First-principles data

hybrid DFT (HSE06) gives SrCaFeGeO6 (space group F-43m) a calculated band-gap energy of 0.00 eV.

DFT (r2SCAN) gives YAuZn (space group Pnma) a calculated band-gap energy of 0.00 eV.

r²SCAN+rVV10 predicts that MnAt2 (space group C2/m, monoclinic) has a calculated band-gap energy of 1.98 eV.

HSE06+D3 predicts that H6SeSBr2 (space group R3m, rhombohedral) (ε_biax = -0.5% in the (0001) plane) has a calculated band-gap energy of 5.44 eV.

DSH gives SrPbO2 (space group P-3m1, trigonal) (in the BaSrO2 lattice) a calculated band-gap energy of 2.35 eV.

HLE17 gives Ge2PbCl7F (space group Cm, monoclinic) (in the Ge2SnCl7F lattice) a calculated band-gap energy of 2.20 eV.

hybrid DFT (HSE06) predicts that Ba2ScBiO2Te3 (space group Cm, monoclinic) has a calculated band-gap energy of 2.54 eV.

hybrid DFT (HSE06) gives MgMoS4 (space group P2/c, monoclinic) a calculated band-gap energy of 0.00 eV.

WC gives LiS (space group P63/mmc) a calculated band-gap energy of 0.94 eV.

optB88-vdW gives C6H10Cl4N4Sn (space group P-1) a calculated band-gap energy of 1.58 eV.

optB88-vdW predicts that Zr2IrRu3 (space group R-3m, rhombohedral) has a calculated band-gap energy of 0.00 eV.

DFT (r2SCAN) predicts that CuAl3As2Te2 (space group P-4m2, tetragonal) has a calculated band-gap energy of 1.07 eV.

PBEsol+DMFT predicts that ZrNi3Ge2 (space group P63/mmc, hexagonal) has a calculated band-gap energy of 0.00 eV.

hybrid DFT (HSE06) gives MnCo3Ni2 (space group Amm2, orthorhombic) a calculated band-gap energy of 0.00 eV.

hybrid DFT (HSE06) gives HfPtGe (space group Pnma) a calculated band-gap energy of 0.00 eV.

DFT (r2SCAN) predicts that V3Mo5 (space group P4/mmm, tetragonal) has a calculated band-gap energy of 0.00 eV.

hybrid DFT (HSE06) predicts that Pb5GeO8 (space group P-1, triclinic) (ε_biax = +2% in the (001) plane, all other strains zero) has a calculated band-gap energy of 3.26 eV.

DFT (r2SCAN) gives Zr4Pt4SnGeSi2 (space group Pm, monoclinic) a calculated band-gap energy of 1.29 eV.

hybrid DFT (HSE06) predicts that Bi2GeO5 (space group Cmc21, orthorhombic) (-1.2% uniaxial deformation along [010]) has a calculated band-gap energy of 3.78 eV. When Bi2GeO5 (orthorhombic, Cmc21) is measured, the optical gap is 3.35 eV (powder, nanostructure, from absorption edge near 370 nm, nanosheet microflowers, UV-vis diffuse reflectance).

hybrid DFT (HSE06) predicts that hexagonal GeSb4Te7 has a calculated band-gap energy of 0.55 eV. As measured, GeSb4Te7 (amorphous) has an optical gap of 0.5 eV (film, optical transmission).

DFT (LDA) gives Ti2MnFe (space group Fm-3m, cubic) a calculated band-gap energy of 0.00 eV.

TM predicts that rock-salt InP (space group Fm-3m) has a calculated band-gap energy of 0.00 eV. In experiments on InP (sphalerite, F-43m), the band gap is 1.35 eV (at Γ).

TASK gives Mn2IrCo2PdGa2 (space group P-4m2, tetragonal) (at a pressure of 8 GPa) a calculated band-gap energy of 0.00 eV.

M06-2X predicts that C4H3RuO4P (space group Cc, monoclinic) has a calculated band-gap energy of 6.95 eV.